First-principles data

Sc3InO (space group Pm-3m) / r²SCAN / r2SCAN electron-phonon resistivity at room temperature in the lowest-resistivity direction 33.18 μΩ-cm / resistivity anisotropy ρ<sub>max</sub>/ρ<sub>min</sub> (r2SCAN) 1 / electron-phonon resistivity at 77 K in the Ziman approximation 3.17 μΩ-cm / temperature coefficient of resistivity (TCR) due to electron-phonon scattering at room temperature, calculated with r2SCAN 0.40 % per K / Drude relaxation time at room temperature (r2SCAN) 12.4 fs / intraband plasma energy at the r2SCAN level 3.44 eV
half-Heusler MgCuSb (space group F-43m) / r²SCAN / r2SCAN electron-phonon resistivity at room temperature in the lowest-resistivity direction 25.88 μΩ-cm / resistivity anisotropy ρ<sub>max</sub>/ρ<sub>min</sub> (r2SCAN) 1 / phonon-limited resistivity at 77 K from the Ziman formula (r2SCAN) 4.33 μΩ-cm / temperature coefficient of resistivity (TCR) due to electron-phonon scattering at room temperature, calculated with r2SCAN 0.36 % per K / Drude relaxation time at room temperature (r2SCAN) 39.6 fs / intraband plasma energy at the r2SCAN level 2.18 eV